DFT results

Task: estimate the r2SCAN result for hexagonal ScCoGe (P-62m).
Answer: formation enthalpy -0.6 eV per atom

Q: What does PET-OMAD-S (machine-learned potential) give for MgHgCu8P4 (C2/m)?
A: The formation enthalpy is -0.1 eV per atom.

Task: estimate the PBEsol result for monoclinic BaSnPbTe3 (C2/m).
Answer: formation enthalpy -0.8 eV per atom

Q: What does optPBE-vdW give for orthorhombic BaSr2RhO5 (Immm) (remark: doubtful: it includes the strain energy of another functional's geometry)?
A: The formation enthalpy is -2.4 eV per atom.

Task: estimate the PBEsol result for cubic TaRuCu4 (F-43m).
Answer: formation enthalpy 0.0 eV per atom

Task: estimate the PET-OMAD-S (machine-learned potential) result for orthorhombic Y2Ta3NbGe4 (C222).
Answer: formation enthalpy -0.6 eV per atom

Q: What does PET-OMat-S (machine-learned potential) give for WRh3 (Pmmn)?
A: The formation enthalpy is -0.3 eV per atom.

Q: What does SCAN+rVV10 give for tetragonal CsPbCl2Br (P4/mbm) (remark: doubtful: it includes the strain energy of another functional's geometry)?
A: The formation enthalpy is -1.7 eV per atom.

Q: What does r2SCAN give for Mg4Ag3Sn (R-3m)?
A: The formation enthalpy is -0.2 eV per atom.

Task: estimate the LDA result for rhombohedral Al5P2Sb3 (R3m) (remark: doubtful: it includes the strain energy of another functional's geometry).
Answer: formation enthalpy -0.3 eV per atom

Task: estimate the PBEsol result for hexagonal CsSnSb (P6_3mc).
Answer: formation enthalpy -0.4 eV per atom

Q: What does r2SCAN give for ScAgTe2O8 (Cmmm)?
A: The formation enthalpy is -1.5 eV per atom.

Task: estimate the HSE06 result for chalcopyrite CuAlSe2 (I-42d).
Answer: formation enthalpy -0.8 eV per atom

Q: What does r2SCAN give for In4SSeTe4 (Cm) (remark: doubtful: it includes the strain energy of another functional's geometry)?
A: The formation enthalpy is -0.4 eV per atom.

Task: estimate the PBEsol result for IrSn2 (Fm-3m).
Answer: formation enthalpy -0.3 eV per atom

Task: estimate the r²SCAN+SOC result for monoclinic Si8CGe7 (Pm).
Answer: formation enthalpy 0.1 eV per atom

Q: What does MACE-MPA-0 (machine-learned potential) give for tetragonal TaV2Co5 (I4/mmm)?
A: The formation enthalpy is -0.2 eV per atom.

Task: estimate the vdW-DF-C09 result for rhombohedral Sr2La2MgIn3 (R3m) (remark: doubtful: it includes the strain energy of another functional's geometry).
Answer: formation enthalpy -0.4 eV per atom

Q: What does HSE06 give for monoclinic WCr5 (C2/m) (remark: doubtful: it includes the strain energy of another functional's geometry)?
A: The formation enthalpy is 0.9 eV per atom.

Task: estimate the r²SCAN+rVV10 result for tetragonal strontium orthostannate (P4_2/ncm).
Answer: formation enthalpy -2.7 eV per atom

Task: estimate the SCAN+rVV10 result for trigonal HfZr4Se7Te3 (P3m1).
Answer: formation enthalpy -1.3 eV per atom

Task: estimate the LDA result for MgZrNi (P-62m) (remark: doubtful: it includes the strain energy of another functional's geometry).
Answer: formation enthalpy -0.2 eV per atom

Q: What does HSE06 give for K2VCl3F (Immm) (remark: not the ground state)?
A: The formation enthalpy is -2.3 eV per atom.

Q: What does r²SCAN+rVV10 give for monoclinic Sn4S3Se3Te2 (Pm)?
A: The formation enthalpy is -0.4 eV per atom.